r2SCAN+rVV10 gives antipolar Pbca-ZrO2 with 9.38% of the host cations replaced by scandium and 9.38% by vanadium (unstressed, disorder represented by a single Zr26Sc3V3O64 quasirandom cell) a unit-cell volume per cation site of 32.89 Å³.
DFT (r2SCAN) gives magnesium at the gallium position adjacent to zinc at the gallium position in alpha-gallium nitride (spin magnetic moments of 2 and 1 μB in charge states 0 and -1, respectively) (remark: depends on the cell's size; such barriers missed their lab check, and real ones can be far lower) a classical barrier for hole capture at charge state -1 (configuration-coordinate diagram) of 0.00 eV and a hole capture barrier from Marcus theory (initial charge state -1) of 0.00 eV.
DFT (r2SCAN) gives hexagonal tungsten carbide (P-6m2) (WC structure, sheared on (0001) along [1-100] with a constant superimposed hydrostatic tensile stress of 2 GPa, otherwise relaxed, stress and strain measured from the prestressed state) an enthalpy of deformation (15.5% strain in shear) of 215.9 meV atom⁻¹, an enthalpy of deformation (17.5% strain in shear) of 260.4 meV atom⁻¹ and an enthalpy of deformation (21% strain in shear) of 332.3 meV atom⁻¹.
r2SCAN on r2SCAN+rVV10 geometries gives reacted tBuOH (split into C4H9O (on Zr) and H (on O)) on bare (-111) surface of monoclinic ZrO2 (at a coverage of 0.75/nm²) (remark: other products may be lower) a vacuum-level shift upon adsorption (vs. the adsorbate-free surface) of -0.26 eV.
hybrid DFT (HSE06) gives bismuth at the sulfur position in zinc-blende ZnS (F-43m) a nearest-neighbour distance dNN of Bi (neighbour: Zn), charge +2 of 2.84 Å, a bismuth displacement from the lattice site in the +2 charge state of 0.02 Å, a nearest-neighbour distance dNN of Bi (neighbour: Zn), charge +1 of 2.60 Å, a bismuth displacement from the lattice site in the +1 charge state of 0.07 Å, a nearest-neighbour distance dNN of Bi (neighbour: Zn), charge 0 of 2.54 Å and a bismuth displacement from the lattice site in the 0 charge state of 0.05 Å.
RPBE//rev-vdW-DF2 predicts that the dissociation of adsorbed HCOOH into adsorbed COOH and H on Rh(111) at an EtCp precoverage of 1.9 nm⁻² (surface cell area 1.57 nm²) (remark: any barrier to entering the layer is left out) has a saddle-point energy with respect to the gaseous reactant of 0.81 eV.
r2SCAN with HSE06 band edges gives selenium at the oxygen position in alpha-tellurium dioxide (P4_12_12) (remark: a further charge may be stable) a maximum stable charge state of 4 e and a lowest stable charge state of -2 e.
harmonic transition-state theory on rev-vdW-DF2 predicts that the reaction CHC(O)O* → CHCO* + O* on Ir(100) (remark: this method missed its lab check on barriers; no saddle was found on the path) has a log10 k_fwd (s⁻¹) at 200 °C of 8.6, a log10 k_fwd (s⁻¹) at 300 °C of 9.7, a log10 k_fwd (s⁻¹) at 400 °C of 10.5 and a lg(k_rev/s⁻¹) at 300 °C, site-normalised, unit coverages of 9.3.
r2SCAN-D4/SMD//B3LYP-D4 gives the aqueous cleavage of the Si-O bond of Si(OH)2-O in the ring Si(OH)2O(SiH2O) (a cluster model of strained SiO2) by HF2⁻ with NH4⁺ (3 further explicit waters, etchant at 1 mol/L, its parts already together, associative path) (remark: this method missed its lab check) a Gibbs energy of activation at 25 °C taken as the largest increase from the reactants or any preceding minimum of 17.2 kJ mol⁻¹ and a log10(k_Eyring/s⁻¹) per bond at 25 °C with 1 mol/L pre-associated etchant of 9.8.
DFT (LDA) gives HfO2, tetragonal, S.G. P42/nmc, cation sites 6.25% Mg and 12.5% Nb (unstressed, disorder represented by a single Hf26Nb4Mg2O64 quasirandom cell) (remark: not checked against measurements; the tetragonal cell is distorted, and is tetragonal only on average) a computed E_gap (counting any defect levels) of 2.9 eV.
hybrid DFT (HSE06) predicts that carbon at a substitutional site adjacent to a chlorine interstitial defect in diamond cubic silicon (Fd-3m) (spin magnetic moments of 0 and 1 μB in charge states +1 and 0, respectively) (remark: such energies were too low in their lab check) has an E_opt (vertical), electron photoionization to the conduction band from charge 0 of 0.41 eV and a vertical emission energy for radiative hole capture at charge state 0 of 0.73 eV.
HSE06-D3(BJ)//r2SCAN+rVV10 with a ωB97M-V cluster correction predicts that the etch step (*C)3Si• + COF2(g) → (*C)3SiF + COF(g) (the dangling bond taking F from COF2) on SiC (4H polytype, (0001) surface, each top Si singly H-terminated) (0.98 nm² surface cell) (remark: not checked against measurements; on the hexagonally stacked one of this polytype's two terraces) has an energy of adsorption before reaction (negative = favourable) of -0.14 eV, a relative energy of the separated products (separated reactants = 0) of -1.47 eV, an energy of the adsorbed products relative to the separated reactants of -1.63 eV and a desorption energy of the gas-phase product of 0.16 eV.
r2SCAN+rVV10 on r2SCAN geometries predicts that one impact of a neutral 5 eV O atom on Cu(111) without adsorbates (θ = 0°, trajectory passing 0.71 Å from one outermost Cu and 1.90 Å from a second outermost Cu, substrate at 0 K, snapshot at the projectile's peak force) (remark: not checked against measurements; one trajectory, not a mean) has a PE vs. resting slab + distant projectile of 1.01 eV.
hybrid DFT (HSE06) gives an adatom of Nb on free-standing monolayer 2H-MoS2 (remark: the same atoms are lower as another defect; such sites, shapes and spins missed their lab check) a z(Nb) − z(outer atomic plane), charge state q = +1 of 1.52 Å, a Bader charge of the Nb atom in charge state +1 of 1.17 e, a total magnetic moment (spin only) in charge state 0 of 5 μ_B, a d_min(Nb–S) in charge state 0 of 2.37 Å, a z(Nb) − z(outer atomic plane), charge state q = 0 of 1.42 Å and a Bader charge of the Nb atom in charge state 0 of 1.08 e.
r2SCAN+rVV10 predicts that N-doped antipolar Pbca HfO2 (3.12% of anion sites) with charge-compensating vacancies on 1.56% of the O sites (pseudomorphic to the polar phase's (001) plane biaxially strained by -2%, adopting its own minimum-energy orientation, Hf32O61N2 cell) (remark: not checked against measurements) has a smallest pseudocubic lattice constant of 4.919 Å, a pseudocubic lattice parameter bpc, with apc ≤ bpc ≤ cpc of 5.123 Å and a longest edge of the pseudocubic cell of 5.231 Å.
ωB97M-V//ωB97X-D3(BJ) predicts that the ligand redistribution SiH2(CH3)2(g) + AlH3(g) → SiH3CH3(g) + AlH2(CH3)(g) has a ratio of the Eckart tunneling-corrected to the uncorrected rate constant for the highest TS at 100 °C of 1.1, a ratio of the Eckart tunneling-corrected to the uncorrected rate constant for the highest TS at 200 °C of 1, a ratio of the Eckart tunneling-corrected to the uncorrected rate constant for the highest TS at 300 °C of 1 and a ratio of the Eckart tunneling-corrected to the uncorrected rate constant for the highest TS at 400 °C of 1.
PBE0-D3(BJ) on r2SCAN+rVV10 geometries predicts that one Ne atom in amorphous-phase InGaZnO4 (at one cell's bottleneck, in a ring of 1 Ga, 1 In, 2 Zn and 4 O atoms, centred 1.48 Å from the nearest atom of the undisturbed glass, closest contact Ne to O 2.21 Å) (remark: not checked against measurements; a learned potential made the glass; bonds of the glass change) has a bottleneck energy of the easiest permeation path through the glass, relative to the permeant in vacuum of 2.55 eV and an Ea for diffusion (highest transition state on the easiest route through the glass vs. the most stable site) of 2.37 eV.
HSE06 ΔSCF on r2SCAN geometries gives amorphous InZnO_x (In/Zn = 1/2) (no defects) (remark: such values missed their lab check; a learned potential made the glass) a change in mean BE difference (O 1s minus In 3d) relative to crystalline In2O3, 7-sample quench average of -0.05 eV, a shift of the mean BE(O 1s) − BE(In 3d) versus crystalline In2O3, minimum over 7 quenched samples of -0.14 eV, a sample-minus-crystalline In2O3 shift in the mean O 1s − In 3d binding-energy difference, max over 7 quenched samples of 0.02 eV, a 1σ scatter of the shift in mean BE(O 1s) − mean BE(In 3d) over 7 quenched structures of 0.06 eV, a change in mean BE difference (O 1s minus Zn 2p) relative to crystalline ZnO, 7-sample quench average of -0.48 eV and a shift of the mean BE(O 1s) − BE(Zn 2p) versus crystalline ZnO, minimum over 7 quenched samples of -0.60 eV.
ωB97M-V/SMD//B3LYP-D4 gives cleavage of the Si-O bond of Si(OH)2-O by HF with H3PO4 in aqueous solution, ring Si(OH)2O(SiH2O) (cluster model of strained SiO2) (1 M pre-complexed etchant, +3 explicit H2O, associative route) (remark: this method missed its lab check) a Gibbs energy of activation at 25 °C taken as the largest increase from the reactants or any preceding minimum of 22.3 kJ mol⁻¹ and a log10(k_Eyring/s⁻¹) per bond at 25 °C with 1 mol/L pre-associated etchant of 8.9.
r2SCAN on HSE06 geometries gives O on N's site next to Si on B's site in h-BN (P63/mmc) (at the measured lattice, charge +1, spin 1/2, about Cs symmetry, nucleus: B with 2 N at 1.40 to 1.43 Å and 1 O at 1.47 Å, 2.68 Å from the atom with the most spin, mean of 2 alike) a CQ(¹¹B) of -3.45 MHz and a site spin magnetisation (Voronoi-cell integration) of 0.005 electrons.
DFT (r2SCAN) gives a Ga atom (bonded to 4 O at 1.82 to 1.94 Å) (the higher in coupling of 2 such) in amorphous In-Ga oxide (In:Ga = 2:1) (defect-free, quenched sample 5) (remark: such values missed their lab check; a learned potential made the glass) a NQCC C_Q for Ga-71 of 26.8 MHz and an electric field gradient asymmetry parameter of 0.72.
HISS predicts that niobium at the gallium position in cubic gallium phosphide (spin magnetic moments of 2 and 1 μB in charge states 0 and -1, respectively) (remark: the spin is unsure) has a ΔQ in the one-dimensional configuration coordinate diagram (0/-1) of 0.94 amu^½ Å and a maximum atomic displacement between charge states 0 and -1 of 0.03 Å.
hybrid DFT (HSE06) gives technetium at the tin position in rutile tin dioxide (P4_2/mnm) (charge +1, spin 1, about C2h symmetry, nucleus: Tc with 6 O at 1.94 to 1.99 Å, part of the defect and with the most spin) a site spin magnetisation (Voronoi-cell integration) of 1.615 electrons, a s-orbital spin population in the atom's PAW sphere of 0.008 electrons, a p-orbital spin population in the atom's PAW sphere of 0.006 electrons, a d-orbital spin population in the atom's PAW sphere of 1.561 electrons and a f-projected spin magnetization within the atom's PAW sphere of 0.002 electrons.
r2SCAN+rVV10//rev-vdW-DF2 gives the Al(CH3)2Cl adsorbate on the Al termination of Al3Ta(110) with an existing CH3 adlayer (8.6 CH3 nm⁻²) (surface cell area 1.4 nm²) (remark: the same calculation in rev-vdW-DF2 missed its lab check on clean surfaces; the layer has a lower arrangement that the search missed) an adsorption energy E_ads (negative = bound) of -0.62 eV.